First-principles data

When a B2 TiRh(100) slab [Pm-3m, #221] (outermost layer Ti, subsurface Rh and, on the other side, outermost layer Rh, subsurface Ti) is calculated with r2SCAN, the mean surface energy is 2.37 J/m² and the mean tensile surface stress averaged over directions is 1.0 N/m. When the (001) surface of Bi3RuO7 [C2221] (ending in 2 O over BiRu, from the bulk band edges) is calculated with r2SCAN, the ionization potential is 5.3 eV. When magnesium at the scandium position in monoclinic SrSc2F8 (strontium scandium fluoride) [C2/m, #12] (in the growth that favours it most) is calculated with r²SCAN with HSE06 band edges, the formation energy with Fermi level at valence band top (charge 0) is 1.91 eV and the formation energy with Fermi level at valence band top (charge -1) is 3.38 eV. We ran r2SCAN on the (114) facet of tetragonal Fe3Co4Si (iron cobalt silicide) [I4/mmm, #139] (outermost layer Fe3Co4Si, subsurface Fe3Co4Si) and found that its surface energy is 2.5 J/m2. When the (001) surface of BaRuO4F [P-1] (ending in 2 O over Ru, from the bulk band edges) is calculated with r2SCAN, the electron affinity is 5.0 eV. When the (001) surface of Ba2Ca(BO3)2 [C2/m] (ending in Ba over 2 O, from the bulk band edges) is calculated with HSE06, the electron affinity is -0.8 eV. We ran HSE06 on antisite bismuth on the titanium sublattice in monoclinic Bi4Ti3O12 (site 2a at 0.83 0.25 0.49) and found that its transition level above valence band (+1/-1) is 1.71 eV and its transition level below conduction band (+1/-1) is 2.12 eV. We ran r²SCAN with HSE06 band edges on C on Sb's site in Sr3SbBO3 [P63/mmc] and found that its zero phonon line (hole capture at charge -1) is 1.65 eV, its relaxation energy (hole capture at charge -1) is 0.59 eV, its mean phonon energy (hole capture at charge -1) is 32 meV, its lower bound on the Huang Rhys factor (hole capture at charge -1) is 18.5, its classical barrier to nonradiative capture (hole capture at charge -1) is 0.47 eV and its emission peak if radiative (hole capture at charge -1) is 1.06 eV. We ran r²SCAN with HSE06 band edges on a tantalum self-interstitial in weberite-type Y3TaO7 [C222_1, #20] and found that its unpaired electrons (charge +5) is 0.00, its unpaired electrons (charge +4) is 1, its unpaired electrons (charge +3) is 0.00, its unpaired electrons (charge +1) is 0.00, its unpaired electrons (charge 0) is 1 and its unpaired electrons (charge -1) is 0.00. We ran r²SCAN with HSE06 band edges on antisite lutetium on the tungsten sublattice in orthorhombic Lu2WO6 (lutetium tungsten oxide) [P2_12_12_1, #19] (remark: further charges may be stable) and found that its unpaired electrons (charge -2) is 1 and its unpaired electrons (charge -3) is 0.00. We ran r²SCAN with HSE06 band edges on nickel at the zirconium position in orthorhombic ZrO2 (zirconium oxide) [Pca2_1, #29] (in the growth that favours it most) (remark: further charges may be stable) and found that its formation energy with Fermi level at valence band top (charge +2) is 0.74 eV, its formation energy with Fermi level at valence band top (charge +1) is 1.81 eV, its formation energy with Fermi level at valence band top (charge 0) is 2.88 eV, its formation energy with Fermi level at valence band top (charge -1) is 4.32 eV, its formation energy with Fermi level at valence band top (charge -2) is 6.17 eV and its formation energy with Fermi level at valence band top (charge -3) is 11.04 eV. When Mg on In's site in InAsSe3 [C2/m] is calculated with r²SCAN+rVV10 with HSE06 band edges (remark: further charges may be stable), the transition level above valence band (0/-1) is 0.30 eV and the transition level below conduction band (0/-1) is 0.58 eV.